Computed values

[r2SCAN with HSE06 band edges] Sr2ScTaO6 [P21/c], V on Sc's site: spectral width of the emission at T = 300 K (e⁻ capture, initial q = +2) = 0.63 eV
[DD-RSH-CAM] aluminum nitride, Al-site Pd (Pd_Al): spectral width of the emission at T = 300 K (e⁻ capture, initial q = 0) = 0.57 eV
[HSE06] indium gallium zinc oxide [R3m], Zn-site Ir (Ir_Zn) (remark: further charges may be stable): PL FWHM (300 K, hole capture, initial charge +1) = 0.66 eV
[r2SCAN with HSE06 band edges] F2 Sr2 Te1 [I4/mmm], missing Te atom (V_Te) (remark: further charges may be stable): spectral width of the emission at T = 300 K (e⁻ capture, initial q = +2) = 0.44 eV